DFT results

Ba2Bi2Se5 (P-3m1, #164), neutral antisite Bi on the Se sublattice (next to 6 Ba), 36-atom cell by r²SCAN → net spin moment of the cell 0.908 μB
MgNiSi (I4/mmm, #139) by BEEF-vdW → density of states within about 0.4 eV of the Fermi level 0.497 states/eV per atom
FeSi2 (Cmce), Mn substituting for Fe (site 1 of 2), 1 in 8 by optPBE-vdW → computed widest gap near the Fermi level 0.501 eV, computed gap between filled and empty levels 0.050 eV [experiment: undoped FeSi2 (β, Cmce): band gap 0.85 eV (direct)]
LaScPd2Ga2, (10-10)-oriented film, about 12 Å thick, with Zn for the outermost Ga by PBEsol+DMFT → largest lasting moment of a d shell in the paramagnet 0.014 μB, largest instantaneous moment of a d shell 0.779 μB, mass enhancement of the quasiparticles 1.005
La2AgAl7 (P-4m2), Zn substituting for Al (site 2 of 5), 1 in 28 by r²SCAN → lattice constant a 4.362 Å, lattice constant c 11.07 Å, mean distance from the doped site to its 4 nearest neighbours 2.602 Å, change in volume per atom -0.369 %
Cd8S5SeTe2 (Pmm2, #25), neutral antisite Se on the Te sublattice, 32-atom cell, from the pure elements by r2SCAN+D4 (remark: doubtful: it includes the strain energy of another functional's geometry) → defect formation energy -0.5 eV
Rb4Sn2Te9I (P1, #1), far pair by r²SCAN → shortest distance between the two I atoms 4.312 Å
MgAg2GaF7 (Imma), Br substituting for F (next to 1 Ga), 1 in 28 by AM05 (remark: doubtful: it includes the strain energy of another functional's geometry) → substitution energy 1.7 eV
MgPtNiAl (110) (F-43m, #216), 4.3 Å film by r2SCAN+rVV10 → surface energy 1.5 J/m²
SrGa6 (101) (P4/nbm, #125), 9.5 Å film by r²SCAN (remark: doubtful) → density of states within about 0.2 eV of the Fermi level 0.343 states/eV per atom
Ti5In2Bi (100) (I4/mmm, #139), 10.4 Å film by vdW-DF3-opt2 → work function 4.2 eV
IrNi6Cu2Ag3 (Immm, #71) by r²SCAN → density of states within about 0.4 eV of the Fermi level 0.939 states/eV per atom, spin polarisation near the Fermi level -53.15 %, largest spin moment on one atom 0.813 μB
MgAuCu2 (100) (I4/mmm, #139), 7.7 Å film by HSE (remark: doubtful) → density of states within about 0.2 eV of the Fermi level 0.268 states/eV per atom
Ag5Cu2 (110) (I4/mmm, #139), 10.0 Å film by GGA-PBEsol → density of states within about 0.2 eV of the Fermi level 0.305 states/eV per atom
Zr3RuZn2 (P-3m1, #164), Ni substituting for Zn, 1 in 12 by r2SCAN+rVV10 → computed gap between filled and empty levels 0.000 eV
BaAu2GeTe4 (010) (I222, #23), 4.0 Å film by HSE → mean distance to the nearest neighbour 2.719 Å, distance between the film's outermost nuclei 2.961 Å, shortest distance between two atoms 2.597 Å
NiCuAl2 (Fm-3m) by r²SCAN → density of states within about 0.4 eV of the Fermi level 0.228 states/eV per atom
Fe2Pt3Ni3 (F222), neutral Ni-on-Pt antisite (next to 4 Fe, 4 Ni and 4 Pt), 32-atom cell, from the pure elements by r2SCAN+rVV10 → defect formation energy 0.3 eV
SrCu2O3 (Cmmm, #65), C substituting for O (6-fold site), 16.7% C by r²SCAN → lattice constant a 4.017 Å, lattice constant b 11.26 Å, lattice constant c 3.650 Å, mean distance from the doped site to its 2 nearest neighbours 1.809 Å, change in volume per atom 4.313 %
Ga7P3As4 (R3m, #160) by HSE → computed widest gap near the Fermi level 1.715 eV, computed gap between filled and empty levels 1.715 eV
Rb2K2Cd2SnSi (Amm2) by PET-OMat-S (machine-learned potential) → volume 39 Å³ per atom
Mg3Sc4Ru (110) (P4/mmm, #123), 4.5 Å film by HSE → work function 3.4 eV
ZnIn2GeN4 (100) (I-42m, #121), 7.1 Å film by r²SCAN → mean distance to the nearest neighbour 1.927 Å, distance between the film's outermost nuclei 6.883 Å, shortest distance between two atoms 1.826 Å
MgCdZn4Te6 (P1, #1), neutral Zn vacancy (site 4 of 4), 36-atom cell, from the pure elements by r²SCAN → defect formation energy 2.8 eV
TiMn2Al (110) (Fm-3m, #225), 10.4 Å film by WC (remark: doubtful) → density of states within about 0.2 eV of the Fermi level 0.972 states/eV per atom, spin polarisation near the Fermi level -47.18 %, largest spin moment on one atom 2.844 μB
Ga5N2As2Sb (R3m) by MACE-MPA-0 (machine-learned potential) → shear modulus (Hill average) 20.28 GPa, Young's modulus (Hill average) 55.48 GPa, elastic constant C11 88.22 GPa, elastic constant C12 51.76 GPa, elastic constant C13 58.72 GPa, elastic constant C33 129.8 GPa
Li2Y2IBr7 (Cm, #8) by DFT-LDA (remark: doubtful: it includes the strain energy of another functional's geometry) → energy of mixing from LiYI4 and LiYBr4 in the P2/m structure 3.629 meV/atom
In9Sn2Bi (P4/mmm, #123), neutral C interstitial, 24-atom cell by DFT-LDA → density of states within about 0.4 eV of the Fermi level 0.477 states/eV per atom
InAl5P4Sb2 (P1, #1), As substituting for P (site 2 of 4), 1 in 12 by r²SCAN → lattice constant a 4.075 Å, lattice constant b 8.190 Å, lattice constant c 9.139 Å, mean distance from the doped site to its 4 nearest neighbours 2.516 Å, change in volume per atom 0.587 %
V6Cr7 (R-3m), Mo substituting for V (15-fold site), 1 in 24 by mBEEF → density of states within about 0.4 eV of the Fermi level 1.024 states/eV per atom
Nb2CuC (P63/mmc), neutral Nb vacancy, 32-atom cell by r²SCAN → mean outward shift of the defect site's first shell of neighbours 0.073 Å, largest shift of a host atom 0.253 Å
ScSbSe (110) (P4/nmm, #129), 13.4 Å film by HISS (remark: doubtful: it includes the strain energy of another functional's geometry) → surface energy 0.5 J/m²